{"formula": "La₂Zr₂GeO₉", "sg": "C2/m", "xc": "HSE06", "theoretical maximum gap around the Fermi energy [eV]": 5.481, "theoretical energy gap between occupied and unoccupied states [eV]": 5.481}
{"formula": "Hf₅Te₈", "sg": "C2/m", "case": "S-on-Te substitution (site 1 of 3), 1 in 16", "xc": "rev-vdW-DF2", "DOS within ~0.4 eV of E_F [states/eV per atom]": 0.479}
{"formula": "ZrTi2GeO8", "sg": "Cmm2", "case": "neutral Ti vacancy (site 1 of 2), 48-atom cell, from the pure elements", "xc": "r2SCAN+D3(BJ)-ATM", "remark": "doubtful: it includes the strain energy of another functional's geometry", "E_f [eV]": 16.2}
{"formula": "(100) ordered W₀.₇₅Mo₀.₂₅ surface", "sg": "P4/nmm", "case": "6.3 Å film", "xc": "HSE06", "DOS within ~0.2 eV of E_F [states/eV per atom]": 0.815}
{"formula": "ordered MoSe₁.₅Te₀.₅", "sg": "P2/m", "case": "sheet, 1 layer", "xc": "HSE06+BSE", "binding energy of the first direct exciton [eV]": 0.482, "optical gap (lowest bright exciton) [eV]": 1.439}
{"formula": "LaInAl", "sg": "Pnma", "case": "neutral Al vacancy, 24-atom cell, from the pure elements", "xc": "r²SCAN", "E_f [eV]": 1.2}
{"formula": "(100) CeCoSb₂ surface", "sg": "P4/nmm", "case": "4.3 Å film", "xc": "GGA-PBEsol", "net magnetization [μ_B/atom]": 0.0}
{"formula": "(110) TaMn surface", "sg": "Pm3̄m", "case": "8.6 Å film", "xc": "r²SCAN", "DOS within ~0.2 eV of E_F [states/eV per atom]": 0.551, "spin polarisation in the vicinity of the Fermi level [%]": -38.32, "highest spin magnetic moment among all atomic sites [Bohr magnetons]": 2.863}